compound, case, method, remark, result
H-terminated Si(111) with one H per top-layer Si atom, "etch step (*Si)Ge(OH)3 + H2O(g) → *SiH + Ge(OH)4(g) (H2O breaking the last Ge-Si back bond), A = 1.15 nm² per surface cell", HSE06-D3(BJ)//r²SCAN+rVV10, not checked against measurements, "adsorption energy before reaction (negative if bound) -0.46 eV; reaction energy at infinite separation of both reactants and products 0.43 eV; reaction energy to the adsorbed products, referenced to the separated reactants, excluding desorption 0.12 eV; desorption energy of the product molecule 0.31 eV"
HfO₂:Si (6.25 cat%) in the monoclinic P21/c phase, "epitaxially strained to the (001) plane of the polar phase at +3% biaxial strain, in its own lowest-energy orientation, single Hf₃₀Si₂O₆₄ SQS", r²SCAN+rVV10, -, "effective coordination number (ECN) of Si 4.4; d_mean(Si), bond length 1.723 Å; effective coordination number (ECN) of Hf 6.4; d_mean(Hf), bond length 2.121 Å; effective coordination number (ECN) of O 3.0; d_mean(O), bond length 2.077 Å"
β-Si₃N₄(10-10) functionalized with NH₂ at 4.5/nm² and NH at 4.5/nm², "band of the symmetric N-H stretch of hydrogen-bonded NH2 bonded to Si (6 modes per cell), A_cell = 1.3 nm²", DFT-PBEsol, not checked against measurements, IR intensity per cell with the field normal to the surface 14 km/mol
low quartz (SiO₂), "Au in an interstitial position (Auᵢ), lowest-energy configuration for each charge state", DD-r²SCAN, a doubtful state; not checked against measurements, "relaxation volume for q = -1, E_F at the VBM 48.9 Å^3; defect relaxation volume in charge state -1 at E_F = E_CBM 28.3 Å^3; gradient of formation energy against tensile biaxial strain, (001) plane, charge -1, p-type limit (E_F at VBM) -277 meV/%; strain derivative of the defect formation energy for uniaxial stress along [100] (tensile strain positive), charge state -1, E_F at the VBM, minimum over defect orientations -130 meV/%; max. dE_f/dε over orientations (uniaxial stress ∥ [100], tensile ε > 0, q = -1, E_F = E_VBM) -100 meV/%"